With scalar-relativistic Hartree-Fock, we obtain for an isolated pair of neutral Be and Pd atoms (lowest electronic state found, spin-unrestricted) (remark: unlike r2SCAN's) a twice the total spin projection (2S_z) at 0.7 Å of 2 and a twice the total spin projection (2S_z) at 0.8 Å of 2.

With r²SCAN, we obtain for an O atom (bonded to 4 In; 3.93 Å from the defect) at an O vacancy (charge +2; the missing O was bonded to 2 In and 2 Zn; nearest metals Zn at 2.3 Å, In at 2.5 Å, In at 2.7 Å, Zn at 3.1 Å and Zn at 3.2 Å) in indium zinc oxide (amorphous, 1 In per 1 Zn) (remark: not checked against measurements; a learned potential made the glass; without the cell's charged background, about 0.2 eV higher per unit of positive charge; with the core hole its sign may differ) an O 1s BE shift (initial state only) vs. mean O BE of the defect-free film of 0.05 eV and an initial-state ΔBE(O 1s) vs. the same atom without the defect of 0.00 eV.

With r2SCAN+rVV10//rev-vdW-DF2, we obtain for H atom transfer from adsorbed SiH2 to the Si-terminated C54-TiSi2(111) surface, leaving SiH* (remark: the same calculation in rev-vdW-DF2 missed its lab check; the surface itself rearranges) an activation energy from the adsorbed reactant of 0.49 eV.

With PBE0-D3(BJ)//ωB97X-D3(BJ), we obtain for the gas-phase ion-pair formation e⁻ + SiH2(OtBu) → SiH(OtBu)⁺ + H⁻ + e⁻ (remark: not checked against measurements) a thermochemical threshold Eth(0 K) of 9.71 eV.

With harmonic transition-state theory on r2SCAN+rVV10//rev-vdW-DF2, we obtain for the surface step Ti(C2H5)Br3* + H* → TiBr3* + C2H6* on γ-TiAl(110) terminated by Al (remark: the same calculation in rev-vdW-DF2 missed its lab check on barriers; the energy of spin polarization is rev-vdW-DF2's; a much lower path may exist; the slab's lower magnetic state isn't used) a log10(k_rev/s⁻¹) at 300 °C, per site at unit coverages of 1.0.

Calculations on the reaction O-H* + Mo(NtBu)2(NMe2)2 → O-Mo(NtBu)2(NMe2)* + HNMe2 (Mo(NtBu)2(NMe2)2 = bis(tert-butylimido)bis(dimethylamido)molybdenum) at a full inhibitor layer of (dimethylamino)trimethylsilane (bound by SiMe3(NMe2) + H* → SiC3H9* + C2H7N; 2.7 per nm²) on amorphous Al2O3 with 7.2 OH per nm² (1.11 nm² cell, gas at 10 Pa) with transition-state theory on rev-vdW-DF2//r2SCAN+rVV10 (remark: not checked against measurements; crowded by its periodic images; one patch of a glass that a learned potential made; the slab has a lower form; with estimated vibrations) yield a log k (base 10, k in s⁻¹) for the surface reaction from the adsorbed state at 250 °C of -18.3.

With vdW-DF2, we obtain for GaEt3 adsorbed on bare Ti(0001) (coverage 0.84 per nm², reacted: split into GaC2H5 (on Ti), 2 × C2H2 (on Ti) and 6 × H (on Ti), 2 Ga-C and 6 C-H bonds opened) (remark: the same calculation in r2SCAN+rVV10 missed its lab check; other products may be lower) a reactive adsorption energy E_ads vs. gas-phase adsorbate (more negative = stronger binding) of -8.01 eV.

With ωB97M-V//r2SCAN+rVV10, we obtain for the etch step (*N)2(*NH)Si(NH2) + H2O(g) → (*N)2Si(NH2)(OH)···*NH2 (H2O adding across the Si-N back bond (to *NH)) on β-Si3N4(0001) terminated with 6.0 NH2/nm² and 6.0 NH/nm² (lateral cell area of 1.50 nm²) (remark: r2SCAN+rVV10 missed its lab check on barriers) an activation barrier relative to the adsorbed state of 2.02 eV, an energy of the TS referenced to the separated reactants of 1.63 eV and a barrier height for the reverse reaction of 0.58 eV.

Calculations on an F atom (bonded to C; one of 2 alike) of intact adsorbed CF2 on Ir(111) with one fcc-bound O atom per four top-layer Ir atoms (2×2 periodicity) (surface concentration Γ = 0.98 nm⁻²) with PBEsol ΔSCF on r2SCAN+rVV10 geometries (remark: its lab check passed, but had no case like this; at best metastable, as a reacted form is lower) yield a F 1s BE (vs. EF, one-point calibration to experiment) of 686.82 eV.

Calculations on the reaction HfCl4 → HfCl3* + Cl* (with further changes of bonds) on bare NiSi(010), in the setting Pnma, whose b is the shortest axis (1.13 nm² cell, gas at 10 Pa) with transition-state theory on optB88-vdW//r2SCAN+rVV10 (remark: r2SCAN+rVV10 missed its lab check on sticking probabilities; other bonds change too; the product is barely a minimum; the slab has a lower form) yield a log kb (base 10, backward reaction, s⁻¹) at 250 °C of 12.1.

Calculations on Ru/Ru(0001), single adatom at an A-type step with RPBE (remark: the same calculation in r2SCAN+rVV10 missed its lab check on barriers) yield a hopping activation energy on the upper side of the step, on the terrace of 0.610 eV, an Ea for hopping along the step foot of 1.068 eV, a barrier for adatom descent by rolling over the step edge, from the upper-edge site of 0.918 eV, a step-edge (Ehrlich–Schwoebel) barrier for interlayer hopping, descent saddle minus terrace saddle of 0.405 eV, an activation energy for step descent via the exchange mechanism, starting at the upper edge of 0.560 eV and a ΔEES for the exchange mechanism, ETS(descent) − ETS(terrace) of 0.047 eV.

Calculations on an O atom (bonded to 2 Ga and 1 Zn; 3.20 Å from the defect) at interstitial H (charge -1; as H on metal; nearest metals Zn at 1.7 Å, Zn at 1.9 Å, Zn at 2.3 Å, Zn at 2.8 Å and Zn at 3.0 Å) in amorphous Ga-Zn oxide (Ga:Zn = 1:1) with LAK on r2SCAN geometries (remark: such values missed their lab check; a learned potential made the glass; usually not the lowest form at this charge; includes a lasting rearrangement of the glass; the sign means little, as η is near 1) yield a nuclear quadrupole coupling constant C_Q of ¹⁷O of 4.47 MHz.

Calculations on the gas-phase reaction NbBr → Nb + Br with a collision-limit estimate on PBE0-D3(BJ) (remark: not checked against measurements; spin-orbit coupling is treated only roughly) yield a log10 k∞ (s⁻¹), upper bound, 200 °C of -26.1, a log10 k∞ (s⁻¹), upper bound, 300 °C of -19.0 and a log10 k∞ (s⁻¹), upper bound, 400 °C of -14.1.

Calculations on a wurtzite-phase Ga0.67Sc0.33N (0001) layer between two grounded Ti (0001) contacts (single-domain film of 8 cation layers, zigzag-chain ordering of the minority cation, hcp Ti coherently strained to the film) with r2SCAN+rVV10 (remark: this method missed its lab check; an electrode reconstructed; an interface reacted; includes any change in the interface's bonding) yield a ferroelectric modulation of the electron barrier height (polarisation away from minus towards the electrode) of -0.60 eV, an n-type Schottky barrier shift for P away from the electrode relative to P toward it, rescaled to a thick ferroelectric layer of -0.58 eV and an effective screening length λ_eff of -0.022 Å.

Calculations on an H atom (neighbours Ga at 1.69 Å (which has 4 O), In at 1.99 Å (5 O); nearest O at 2.45 and 2.51 Å) at an O vacancy holding one H (charge -1; as H on metal; the missing O was bonded to 3 In and 1 Ga; nearest metals Ga at 2.0 Å, In at 2.2 Å, In at 2.3 Å, In at 2.7 Å and In at 3.0 Å) in amorphous InGaZnO4 of low density (5.53 g/cm³) with LAK on r2SCAN geometries (remark: such values missed their lab check, which had only other elements; a learned potential made the glass; metals trap two of the electrons, and in HSE06 such forms are almost never as stable as charge +1) yield a ²H quadrupole coupling constant C_Q of 0.044 MHz and a ηQ of 0.74.

Calculations on a nearest-neighbor Ti_Ga–V_Ga pair in GaP (at the global minimum of its migration energy profile) with GGA-PBEsol (remark: not checked against measurements) yield a lowest of the three principal elastic dipole components, charge -2, Fermi level pinned to the VBM (positive = lattice dilation) of -8.0 eV, an intermediate principal value of the elastic dipole tensor (positive = expansive) for charge state -2, Fermi level at the VBM of -6.0 eV and a largest principal elastic dipole component, q = -2, Fermi level referenced to and set at the VBM (positive sign for lattice dilation) of -5.0 eV.

With ωB97X-D3(BJ), we obtain for gaseous ZnPh2 (name: diphenylzinc) a net Hirshfeld charge on the Zn atom of 0.49 e and a Hirshfeld charge on each phenyl ligand of -0.25 e.

Calculations on aqueous C2H4O2S (singlet, protonated at carboxyl O and thiol S; ligand, in any protonation state: thioglycolate) with B3LYP-D4/C-PCM with no outer waters yield a largest harmonic wavenumber of 3692 cm-1.

Calculations on the reaction Hf(NEtMe)4 → Hf(NEtMe)3* + NEtMe* (Hf(NEtMe)4 = tetrakis(ethylmethylamido)hafnium) at a full inhibitor layer of butylphosphonic acid (bound by BuPO3H2 → PC4H10O3* + ½ H2; 5.4 per nm²), less one molecule per cell, on bare W(110) (1.48 nm² cell, gas at 10 Pa) with transition-state theory on r2SCAN+rVV10 (remark: not checked against measurements; a surface atom is drawn up, over an unknown barrier; from a constrained structure, not a true saddle; its electronic state is in doubt; the final products' energy is unknown; the inhibitors move aside, over an unknown barrier; the reference layer relaxed to a lower form; with estimated vibrations) yield a common logarithm of the net per-site reaction rate in s⁻¹ at 150 °C, competition from other reactions ignored of -140.4, a common logarithm of the net per-site reaction rate in s⁻¹ at 250 °C, competition from other reactions ignored of -114.9 and a common logarithm of the net per-site reaction rate in s⁻¹ at 350 °C, competition from other reactions ignored of -97.6.

Calculations on MoO(N(CH3)2) on the (110) surface of molybdenum with optB88-vdW//rev-vdW-DF2 (remark: the same calculation in rev-vdW-DF2 missed its lab check) yield an E_form (ref. Mo(s), CH4(g), NH3(g), H2O(g), H2(g)) of -0.31 eV.

With r2SCAN ΔSCF on r2SCAN+rVV10 geometries, we obtain for an S atom (in C2H7HfO2S; bonded to H and Hf; accepting an H bond from O) of the adsorbed product of the step O-Hf(OMe)3* + H2S → O-Hf(OMe)2(SH)* + MeOH (earlier: Hf(OMe)4 monomer binds at O-H and loses OMe as MeOH) on SiO2(101) (α-cristobalite, single SiOH: 4.9 nm⁻²) (surface concentration Γ = 0.61 nm⁻²) (remark: its lab check passed, but had no case like this; the product may have lower forms) an EB(S 2p3/2) (adsorbate-free surface E_vac = 0, calibrated to one experimental line) of 168.00 eV.

Calculations on the Ti_Hf defect in monoclinic HfO2 (charge -2, spin 1, about C1 symmetry, nucleus: Hf with 7 O at 2.04 to 2.28 Å, 3.38 Å from the atom with the most spin) with PBEsol on HSE06 geometries (remark: hardly checked against measurements for such a metal; the isotropic part lacks core polarization) yield a ¹⁷⁷Hf isotropic hyperfine parameter a_iso of 3.60 MHz and a ¹⁷⁷Hf dipolar HFC A_dip (A∥ = A_iso + 2A_dip) of -0.27 MHz.

With scalar-relativistic r2SCAN, we obtain for a pair of neutral Ca and Br atoms in vacuum (lowest-lying state found, measured from the free-atom dissociation limit) (remark: not checked against measurements) a pair potential V(r) at r = 0.25 Å of 7675.3 eV, a pair potential V(r) at r = 0.3 Å of 5002.8 eV, a pair potential V(r) at r = 0.35 Å of 3456.9 eV, a pair potential V(r) at r = 0.4 Å of 2484.2 eV, a pair potential V(r) at r = 0.45 Å of 1764.4 eV and a pair potential V(r) at r = 0.5 Å of 1272.0 eV.

Calculations on the reaction SiH* → H* + Si* on Ni(111) with RPBE//rev-vdW-DF2 (remark: the saddle is mainly another motion than the bond's breaking) yield an activation energy from the adsorbed reactant of 0.62 eV.

With ωB97M-V//r2SCAN+rVV10 with a CCSD(T) cluster correction, we obtain for the etch step (*Ge)2Ge(OH)2 + H2O(g) → (*Ge)Ge(OH)3 + *GeH (H2O breaking the Ge-Ge back bond; once the site has reacted with 1 H2O) on Si0.5Ge0.5(100)-(2×1), with one H on each dimer atom (lateral cell area of 1.22 nm²) (remark: r2SCAN+rVV10 missed its lab check on barriers; one random arrangement of the alloy) an activation barrier relative to the adsorbed state of 1.79 eV, an energy of the TS referenced to the separated reactants of 1.32 eV and a barrier height for the reverse reaction of 1.15 eV.

With r2SCAN-D4/SMD//B3LYP-D4, we obtain for Ge–Si oxidation by H2O2(aq) in SiGe modeled as the Ge(SiH3)(OH)2-SiH3 cluster (2 additional explicit water molecules, 1 M etchant, stepwise oxidation) (remark: this method missed its lab check) a ΔG of the reactant complex vs. separated reactants (25 °C) of 9.1 kJ/mol, a free energy of INT1 (bond still intact) relative to isolated reactants at 25 °C of 67.4 kJ/mol, a Gibbs energy of the second intermediate relative to the separated reactants (with the bond whole, 25 °C) of 54.5 kJ/mol, a Gibbs energy of the third transition state relative to the separated reactants (Ge-O forms, Ge-Si breaks, O-O breaks and 3 H transfers, 25 °C) of 53.9 kJ/mol and a free energy of the product complex with respect to the isolated reactants at 25 °C of -438.6 kJ/mol.

Calculations on the band of the rock of CH3 bonded to C (mixed with the N-C stretch of CH2 bonded to C and N; the 2nd highest in wavenumber of 3 such; 3 modes per cell) at the reacting site after the step O-H* + Hf(NEtMe)4 → O-Hf(NEtMe)3* + HNEtMe on Si(100)-(2×1) with coadsorbed OH and H (one pair per dimer, all OH along one edge of the dimer row) (lateral cell size 1.2 nm²) with r2SCAN+rVV10 (remark: the product may have lower forms) yield a harmonic vibrational frequency of the band's lowest mode of 882 cm-1, a highest harmonic frequency in the band of 903 cm-1, a harmonic wavenumber for polarization perpendicular to the surface of 898 cm-1 and a harmonic vibrational frequency (E ∥ surface) of 888 cm-1.

Calculations on a Ga atom (bonded to 4 O; 2.46 Å from the defect) at interstitial H (charge -1; as a hydroxyl; nearest metals Ga at 2.5 Å, In at 2.7 Å, In at 3.0 Å, In at 3.0 Å and In at 3.3 Å) in a-InGaZnO (In:Ga:Zn = 3:1:1) with LAK on r2SCAN geometries (remark: such values missed their lab check; a learned potential made the glass; it may ionize in a larger cell; metals trap two of the electrons, and in HSE06 such forms are almost never as stable as charge +1; includes a lasting rearrangement of the glass) yield a C_Q(⁷¹Ga) of 10.0 MHz.

Calculations on the addition reaction MoO2Cl2 + CH3OH → MoO(CH3O)(OH)Cl2 in the gas phase with ωB97X-D3(BJ) yield a Δ‡S at 298 K and 1 bar (singlet PES, referenced to separated reactants) of -166.3 J/(mol K) and a zero-point energy of the singlet transition state relative to the separated reactants of -5.5 kJ/mol.

Calculations on the gas-phase dissociative ionization e⁻ + GaH2(SiMe3) → GaH2⁺ + SiMe3 + 2 e⁻ with ωB97M-V//ωB97X-D3(BJ) (remark: not checked against measurements) yield a thermochemical threshold Eth(0 K) of 9.94 eV.

Calculations on rocksalt-structured Ga0.75Sc0.25N with substitutional Y at a cation fraction of 2.08% (relaxed lattice parameters and positions (zero stress), one Ga35Sc12YN48 SQS, no configurational averaging) with LDA (remark: not checked against measurements) yield a unit-cell edge length a of 4.271 Å.

Calculations on the (310) face of cubic NiSi2 in Fm-3m with rev-vdW-DF2 (remark: not checked against measurements; in this method the crystal is unstable against its neighbouring phases) yield a surface formation energy of 1.5 J m-2.